| Crystal | Space group | Method | Result |
|---|---|---|---|
| C8H5NOS2 | Pna21 | r²SCAN+rVV10 | hole eff. mass (c direction) 5.3 m0; hole mass along the b-axis 20 m0; a-axis hole effective mass 29 m0 |
| Ta2FeSi2 | No. 12 | DFT-r2SCAN | DOS at the Fermi level (SOC included) 0.42 per eV per atom; E_coh (SOC) 6.28 eV atom⁻¹ |